DFT results

ScPdZn [Cmcm], (010) surface, ending in Pd over Sc by r2SCAN -> work function 3.82 eV
(001)-oriented HfTi2Pt4Sb4 surface [I-42m], terminated by a half-occupied layer of Pt, with Sb beneath by r2SCAN -> work function 4.33 eV
UMn2 [Fd-3m], (100) surface, ending in 2 Mn over U by r2SCAN -> work function 3.38 eV
Sc3Te4 [C2/m], (100) surface, ending in half a plane of Sc over Te, Te, Sc and Sc by r2SCAN+rVV10 -> work function 2.92 eV
(001)-oriented PrCuSb2 surface [P4/nmm], terminated by 2 Sb, with Pr beneath by r2SCAN -> work function 5.27 eV
(10-10)-oriented Mn2GeC surface [P6_3/mmc], terminated by Ge (out of Mn2Ge), with 2 Mn (out of Mn2Ge) and 2 C beneath by r2SCAN -> work function 4.27 eV
Ni2GeSi [Pmc21], (110) surface, ending in GeSi over 2 Ni by r2SCAN -> work function 4.76 eV
(001)-oriented BaAu2Sn2 surface [P4/nmm], Ba-terminated, with Sn beneath by r2SCAN -> work function 1.87 eV
(110)-oriented Tb2Cu2In surface [P4/mbm], Tb-terminated, with 2 In beneath by r2SCAN -> work function 3.55 eV
InTe5 [Cm], (001) surface, ending in Te over Te, Te and Te by r2SCAN+rVV10 -> work function 5.21 eV
(112)-oriented MoMn2B4 surface [Immm], B-terminated, with MnB beneath by r2SCAN -> work function 4.75 eV
(001)-oriented LiCaSi2 surface [Pnma], Si-terminated, with Ca beneath by r2SCAN -> work function 3.47 eV
(0001)-oriented La2Al2I surface [P6_3/mmc], I-terminated, with La beneath by r2SCAN+rVV10 -> work function 4.57 eV
(110)-oriented L21 Co2CrGa surface, Co2CrGa-terminated, with Co2CrGa beneath by r2SCAN -> work function 4.62 eV
(101)-oriented Ca5Zn2In surface [I4/mcm], Ca-terminated, with Ca and Zn beneath by r2SCAN -> work function 2.66 eV
(001)-oriented SmRu2Ge2 surface [I4/mmm], Ge-terminated, with 2 Ru beneath by r2SCAN -> work function 4.97 eV